Calculated properties

Within r2SCAN meta-GGA, the Mössbauer hyperfine parameters of 193Ir in cubic SnIrNiZr (F-43m, no. 216) is found to have an Ir IS vs. Ir metal of 0.47 mm/s and a ΔEQ(Ir) of 0.00 mm/s. hexagonal AlAuZr (P6_3mc, no. 186) was studied in r2SCAN meta-GGA, where its shortest Au–Al bond length equals 2.60 Å and its shortest Zr–Au bond length equals 2.84 Å. tetragonal Sn4AgRh3Ba2 (P-4m2, no. 115) was studied in r2SCAN meta-GGA, where its Ba 5d partial density of states at the Fermi level per eV per Ba atom equals 0.57, its Rh 4d partial density of states at the Fermi level per eV per Rh atom equals 0.73, its Ag 4d partial density of states at the Fermi level per eV per Ag atom equals 0.081, its Sn 5s partial density of states at the Fermi level per eV per Sn atom equals 0.052 and its Sn 5p partial density of states at the Fermi level per eV per Sn atom equals 0.58. Within r²SCAN+U shifted to the HSE06 gap, K2Mn3O7 (P-1) is found to have a n(0) of 2.11, an electronic dielectric constant of 4.46, a RI at 589 nm of 2.21, a double refraction at long wavelengths of 0.243, a Δn at 589 nm of 0.290 and an Abbe's number of 16. orthorhombic GaIn3IrSr (Pmma, no. 51) was studied in r2SCAN meta-GGA, where its Im ε_inter at ħω = 3 eV equals 13 and its Im ε_inter at ħω = 5 eV equals 7.0. The Mössbauer hyperfine parameters of 189Os in tetragonal Os2SrP2 (I4/mmm, no. 139) was studied in r2SCAN meta-GGA, where its Os IS (vs. 189Ir source) equals 0.70 mm/s. Within r2SCAN meta-GGA, Rb2NaIrH6 (Fm-3m) is found to have a hull distance of 26 meV atom⁻¹, an atomisation energy per atom of 2.80 eV/atom, a density of 4.56 g cm⁻³ and a SOC-corrected formation energy of -0.425 eV/atom. monoclinic IrScSr2O6 (C2/m, no. 12) was studied in r2SCAN meta-GGA, where its main component Vzz of the EFG tensor at Sr equals -2.26 ×10²¹ V/m², its strontium electric field gradient (EFG) asymmetry parameter equals 0.51, its magnitude of the Sr quadrupole coupling constant equals 16.7 MHz, its maximum strontium nuclear quadrupole resonance (NQR) frequency equals 2.72 MHz, its main component Vzz of the EFG tensor at Sc equals 0.34 ×10²¹ V/m² and its scandium electric field gradient (EFG) asymmetry parameter equals 0.58.